First-principles data

* BF$_{3}$ adsorbed on the clean β-Ga$_{2}$O$_{3}$(010) surface, non-dissociative adsorption, θ = 0.73 nm⁻²: r2SCAN+rVV10 (remark: the surface is metastable, as it has a lower form) closest bonding distance of adsorbate F to surface Ga 1.97 Å, closest bonding distance of adsorbate B to surface O 1.44 Å, largest-magnitude change in B-F bond length on adsorption (signed) 0.211 Å
* atomic F adsorbed on the clean GaP(110) surface, at an adsorbate coverage of 0.80 per square nanometre: r2SCAN+rVV10 closest bonding distance of adsorbate F to surface Ga 1.77 Å